Task: estimate the HSE06 result for the tungsten-fluorine pair (WHf–FO) in ordered Hf0.5Zr0.5O2 (Pc) (polar orthorhombic phase, Hf and Zr in alternate (001) planes, charge 0, spin 3/2, on the O site with 2 Hf and 1 Zr at a mean 2.11 Å, about C1 symmetry, nucleus: O with 1 Hf at 2.04 Å and 2 Zr at 2.04 to 2.15 Å, 2.8 Å from the atom with the most spin).
Answer: ¹⁷O isotropic hyperfine coupling constant -10.2 MHz, anisotropic ¹⁷O hyperfine coupling constant b (A∥ = a + 2b) -1.07 MHz, electric quadrupole interaction constant eQV_zz/h of O-17 -0.90 MHz, η 0.76, atomic spin population (Voronoi partitioning) 0.041 electrons and l = 0 projected spin population in the atom's PAW sphere 0.003 electrons

Task: estimate the DD-PBE0 on HSE06 geometries result for the strontium-silicon pair (SrZr–SiZr) in baddeleyite (zirconia) (charge -1, spin 1/2, about C1 symmetry, nucleus: O with 1 Si at 1.69 Å, 1 Zr at 2.18 Å and 1 Sr at 2.56 Å, 2.11 Å from the atom with the most spin) (remark: this charge is never the stable one).
Answer: ¹⁷O isotropic hyperfine coupling constant -81.4 MHz, anisotropic ¹⁷O hyperfine coupling constant b (A∥ = a + 2b) -50.8 MHz, electric quadrupole interaction constant eQV_zz/h of O-17 5.55 MHz and atomic spin population (Voronoi partitioning) 0.303 electrons

Task: estimate the DD-PBE0 on HSE06 geometries result for the yttrium-yttrium pair (YHf–YHf) in polar orthorhombic hafnium oxide (Pca21) (charge -1, spin 1/2, about C1 symmetry, nucleus: O with 2 Hf at 2.12 to 2.15 Å, 1 O at 2.37 Å and 1 Y at 2.38 Å, with the most spin) (remark: this charge is never the stable one; the electron may be partly the host's own).
Answer: ¹⁷O isotropic hyperfine coupling constant -45.2 MHz, anisotropic ¹⁷O hyperfine coupling constant b (A∥ = a + 2b) -101 MHz, electric quadrupole interaction constant eQV_zz/h of O-17 -11.0 MHz and atomic spin population (Voronoi partitioning) 0.649 electrons

Task: estimate the DD-PBE0 on HSE06 geometries result for F on O's site next to N on O's site in θ-Al2O3 (C2/m) (charge +1, spin 1/2, on the O site with 3 Al at a mean 1.83 Å and the O site with 3 Al at a mean 1.79 Å, about C1 symmetry, nucleus: O with 3 Al at 1.73 to 1.90 Å, 2.84 Å from the atom with the most spin).
Answer: ¹⁷O isotropic hyperfine coupling constant -6.50 MHz, anisotropic ¹⁷O hyperfine coupling constant b (A∥ = a + 2b) -4.19 MHz, electric quadrupole interaction constant eQV_zz/h of O-17 3.65 MHz and atomic spin population (Voronoi partitioning) 0.023 electrons

Q: What does HSE06 give for the vacancy-silicon pair (VO–SiHf) in zircon-type hafnium silicate (charge -1, spin 1/2, about C1 symmetry, nucleus: O with 2 Si at 1.66 to 1.74 Å and 1 Hf at 2.30 Å, 1.74 Å from the atom with the most spin)?
A: The ¹⁷O isotropic hyperfine coupling constant is -56.9 MHz, the anisotropic ¹⁷O hyperfine coupling constant b (A∥ = a + 2b) is -7.10 MHz, the electric quadrupole interaction constant eQV_zz/h of O-17 is -5.11 MHz, the η is 0.67, the atomic spin population (Voronoi partitioning) is 0.043 electrons and the l = 0 projected spin population in the atom's PAW sphere is 0.006 electrons.

Task: estimate the DD-PBE0 on HSE06 geometries result for the magnesium-lithium pair (MgZn–LiZn) in zinc oxide (charge 0, spin 1/2, about Cs symmetry, nucleus: O with 1 Li at 1.88 Å and 3 Zn at 1.94 to 1.95 Å, 3.41 Å from the atom with the most spin, mean of 2 alike).
Answer: ¹⁷O isotropic hyperfine coupling constant -2.06 MHz, anisotropic ¹⁷O hyperfine coupling constant b (A∥ = a + 2b) -3.43 MHz, electric quadrupole interaction constant eQV_zz/h of O-17 2.76 MHz and atomic spin population (Voronoi partitioning) 0.019 electrons

Q: What does HSE06 give for the titanium-lithium pair (TiGa–LiGa) in beta-gallium oxide (charge +1, spin 1, on the Ga site with 4 O at a mean 1.84 Å and the Ga site with 6 O at a mean 2.00 Å, about C1 symmetry, nucleus: O with 3 Ga at 1.85 to 2.01 Å, 3.93 Å from the atom with the most spin)?
A: The ¹⁷O isotropic hyperfine coupling constant is -21.1 MHz, the anisotropic ¹⁷O hyperfine coupling constant b (A∥ = a + 2b) is -14.3 MHz, the electric quadrupole interaction constant eQV_zz/h of O-17 is 2.68 MHz, the η is 0.13, the atomic spin population (Voronoi partitioning) is 0.164 electrons and the l = 0 projected spin population in the atom's PAW sphere is 0.006 electrons.